L12 Al₃Y was studied in r2SCAN, where its volume equals 19 Å3/atom.